First-principles data

| Formula | Symmetry | Case | Theory | Remark | Result |
|---|---|---|---|---|---|
| La4AuCl3 | I4/mmm | - | r²SCAN+rVV10 | - | shear modulus 28 GPa; Young's modulus 74 GPa |
| BaSm4Si3O12Se | P63 | - | HSE06 | 4f levels left out | calculated least direct gap 3.60 eV; calculated band gap with spin-orbit coupling 3.57 eV |
| Sr24NbV15O64 | R3m | - | r2SCAN | - | density 4.49 g/cm³; energy above competing phases 5 meV/atom; cohesive energy 6.02 eV/atom |
| Nb2Co3Ga(11-20) | P63/mmc | slab: large | r2SCAN | - | adsorption energy of O by r2SCAN -2.184 eV |
| CdSiN2 | Pna21 | - | HSE06 | - | calculated band gap 2.85 eV |
| MoZn7(111) | Fm-3m | - | the study of adsorption in BEEF-vdW (on RPBE's structures) | - | spread of the adsorption energy of H over BEEF-vdW's ensemble 0.11 eV; spread of the adsorption energy of Cl over BEEF-vdW's ensemble 0.18 eV; spread of the adsorption energy of H less that of Cl over BEEF-vdW's ensemble 0.13 eV |
| ferrobustamite (Ca5FeSi6O18) | - | - | r2SCAN | the magnetic order is undecided | largest atomic moment 3.47 μB; magnetisation 0.12 T; lead of parallel spins over the best other order 0.0 meV per magnetic atom |
| anhydrite (CaSO4) | Cmcm | - | DD-r²SCANH | - | calculated band gap 10.54 eV |
| ecandrewsite (ZnTiO3) | - | - | an optimally tuned hybrid (PBE-based, with a spin-orbit correction) | - | calculated excess of the least direct gap over the band gap, by the optimally tuned hybrid 0.02 eV |
| CoSn | P63/mmc | (21-30) surface | r2SCAN | - | surface energy 1.34 J/m² |
| Ag8Hf4SbO4(PO4)7 | P1 | - | r²SCANh | - | magnetic moment 0.00 μB per atom |
| VFe6Ge | R-3m | (01-18) surface, slab: large | RPBE | - | adsorption energy of CH3 by RPBE 0.41 eV |